When cubic Ge₃₂TeSe₃₁ in Pm3̄m is calculated with r2SCAN meta-GGA, the net magnetization is 0.0 Bohr magnetons per atom.
We ran r²SCAN+rVV10 on monoclinic LiMgInSe₃ in Cm and found that its net magnetization is 0.0 Bohr magnetons per atom.
We ran r2SCAN meta-GGA on hexagonal YPt₂B in P6₂22 and found that its net magnetization is 0.0 Bohr magnetons per atom.
We ran r2SCAN meta-GGA on orthorhombic Sc₂Mg₅In in Amm2 and found that its net magnetization is 0.0 Bohr magnetons per atom.
We ran r2SCAN meta-GGA on WC-type HfS in P6̄m2 and found that its net magnetization is 0.0 Bohr magnetons per atom.
We ran r2SCAN meta-GGA on SrPdCu in Imma and found that its net magnetization is 0.0 Bohr magnetons per atom.
We ran r2SCAN meta-GGA on monoclinic Mg₁₇GaAl₁₁ in Cm and found that its net magnetization is 0.0 Bohr magnetons per atom.
When CuFeO3 in R-3 is calculated with r²SCAN+U+rVV10, the net magnetization is 0.6 Bohr magnetons per atom.
We ran HSE06 hybrid DFT on rhombohedral Sr₇Hf(BO₃)₆ in R3̄ and found that its net magnetization is 0.0 Bohr magnetons per atom.
We ran r2SCAN meta-GGA on rhombohedral Ba₃SeO₆ in R3̄ and found that its net magnetization is 0.0 Bohr magnetons per atom.
When SrIr6Si4 in P-6m2 is calculated with r2SCAN meta-GGA, the net magnetization is 0.0 Bohr magnetons per atom.
When rhombohedral Tl₂S in R3 is calculated with r²SCAN+rVV10, the net magnetization is 0.0 Bohr magnetons per atom.
When diopside (CaMgSi₂O₆) is calculated with r²SCAN+rVV10, the net magnetization is 0.0 Bohr magnetons per atom.
When Fe2CoAl in F-43m is calculated with r2SCAN meta-GGA, the net magnetization is 1.5 Bohr magnetons per atom.
When hexagonal Tb₅Ge₃C in P6₃/mcm is calculated with r2SCAN meta-GGA (remark: 4f moments left out), the net magnetization is 0.0 Bohr magnetons per atom.
When orthorhombic BaCrN₂ in Cmce is calculated with r2SCAN meta-GGA, the net magnetization is 0.0 Bohr magnetons per atom.